Crystal & Symmetry & Method & Remark & Net magnetic moment [μB per atom] \\
\hline
K5Sb4 & C2/m & r2SCAN+rVV10 & - & 0.00 \\
CaZn2Al2 & I4/mmm & r²SCAN & - & 0.00 \\
potassium metaborate (KBO2) & R-3c & r2SCAN+rVV10 & - & 0.00 \\
hexagonal HoGaO3 & P63cm & r²SCAN & 4f moments left out & 0.00 \\
NaIn2Bi & Fm-3m & r²SCAN & - & 0.00 \\
ErTl3 & Pm-3m & r²SCAN & 4f moments left out & 0.00 \\
SrMgGe & Pnma & r2SCAN+rVV10 & - & 0.00 \\
BaIr2Si & P4mm & r²SCAN & - & 0.00 \\
Pb3MgZnTe5 & R3m & r²SCAN & - & 0.00 \\
Re3Ir & P63/mmc & r²SCAN & - & 0.00 \\
CsScPb & P4/nmm & r²SCAN & - & 0.00 \\
BaRuRhB2 & I-4m2 & r²SCAN & - & 0.00 \\
Ac2SnTe4Se3 & P21/m & r2SCAN+rVV10 & - & 0.00 \\
barium azide (BaN6) & P63/m & GGA-PBEsol & - & 0.00 \\
P4O7S & P21/m & r2SCAN+rVV10 & - & 0.00 \\
Cs4MgI6 & R-3c & r²SCAN & - & 0.00 \\
TaAs2S2 & P3m1 & r2SCAN+D3 & - & 0.00 \\
CsMgSb & P63/mmc & r2SCAN+rVV10 & - & 0.00 \\
β-gallium oxyhydroxide & - & r²SCAN & - & 0.00 \\
Pd2GaSi & Fm-3m & r²SCAN & - & 0.00 \\
TlTe & Pm-3m & r2SCAN+rVV10 & - & 0.00 \\
RaTaN2 & P4/nmm & r2SCAN+rVV10 & - & 0.00 \\
LiMgGa & P-62m & r²SCAN & - & 0.00 \\
NiTaTe5 & Cmcm & r2SCAN+rVV10 & - & 0.00 \\